Calculated properties

| Formula | Symmetry | Case | Theory | Result |
|---|---|---|---|---|
| trigonal N5NbTa2V2 | P3m1, No. 156 | neutral antisite vanadium on the tantalum sublattice (site 1 of 2), 40-atom supercell, referenced to the pure elements | r²SCAN+D3(BJ)-ATM | formation energy 0.0 eV |
| orthorhombic AsFe4La2N2P | Amm2, No. 38 | - | DFT-HSE06 | calculated band gap 0.0 eV |